We ran PBEsol ΔSCF on r2SCAN+rVV10 geometries on a surface Ga atom (bonded to 3 As, and to N of the adsorbate; 0.2 Å below the adsorbate-free surface's top heavy atom) beside intact adsorbed Ta(NMe2)5 on bare GaAs(110) (coverage 0.74 per nm²) (remark: its lab check passed, but had no case like this) and found that its core-level Ga 2p3/2 binding-energy shift (relative to the substrate's own line) is -0.18 eV.
When a surface Ga atom (bonded to 3 N, and to Cl of the adsorbate; level with the adsorbate-free surface's top heavy atom) beside reacted AlCl3 (split into AlCl2 (on Ga and N) and Cl (on Ga)) on bare, unpassivated (10-10) GaN (coverage 1.01 per nm²) is calculated with HSE06 ΔSCF on r2SCAN+rVV10 geometries (remark: its lab check passed, but had no case like this; other products may be lower), the core-level Ga 2p3/2 binding-energy shift (relative to the substrate's own line) is 0.61 eV.
When a surface Ga atom (bonded to H and 3 O; 0.2 Å below the adsorbate-free surface's top heavy atom) beside reacted SiHMe3 (split into C3H9Si (on O) and H (on Ga)) on bare β-Ga2O3(010) (coverage 0.73 per nm²) is calculated with PBEsol ΔSCF on r2SCAN+rVV10 geometries (remark: its lab check passed, but had no case like this; the surface is metastable, as it has a lower form; other products may be lower), the core-level Ga 2p3/2 binding-energy shift (relative to the substrate's own line) is -0.36 eV.
We ran HSE06 ΔSCF on r2SCAN+rVV10 geometries on a surface Ga atom (bonded to 3 O, and to N of the adsorbate; 1.1 Å below the adsorbate-free surface's top heavy atom) beside reacted SiH2(NEt2)2 (turned into C8H23N2Si (with H from the slab, on Ga and O)) on amorphous InGaZnO4 with 6.9 OH per nm² (coverage 0.43 per nm²) (remark: its lab check passed, but had no case like this; one small patch, and a learned potential made the glass; the surface is metastable, as it has a lower form; other products may be lower) and found that its core-level Ga 2p3/2 binding-energy shift (relative to the substrate's own line) is 0.45 eV.